Simulation summary

crystal	symmetry	case	theory	remark	result
rhombohedral Cu₂Zn₃O₅	R3m	-	SevenNet-l3i5 (machine-learned potential)	-	wavenumber of the lowest-lying optical phonon at the Brillouin zone centre (negative if imaginary) 30.64 cm^-1
orthorhombic RuIr₂TaO₈	Cmm2	-	PBE+U	-	total magnetic moment per atom 0.07 Bohr magnetons per atom
tetragonal ordered In₀.₂₅Ga₀.₂₅Al₀.₅N	P4̄2m	-	MACE-MPA-0+D3(BJ) (machine-learned potential)	-	volume 11.8 Å^3/atom
rhombohedral MgZnNI	R3m	at 4 GPa	PBE	-	volume 16.5 Å^3/atom
trigonal PbSi₃C₂Ge₂	P3m1	-	rev-vdW-DF2	-	DOS near EF (about ±0.4 eV) 0.256 states/eV per atom
rhombohedral PbCu₃Cr₄O₁₂	R3̄	-	r²SCAN	-	computed Eg sampled on the k-grid (possibly larger than the full-zone gap, set to 0 when less than 0.1 eV) 0.00 eV
TaPtNi2Si4	Pm	-	PET-OMat-S (machine-learned potential)	without LO-TO splitting	highest-frequency Γ mode without LO–TO splitting 412 cm^-1
YPtSb	F-43m	-1% biaxial strain in the (001) plane	PBE	without LO-TO splitting	highest-frequency Γ mode without LO–TO splitting 182 cm^-1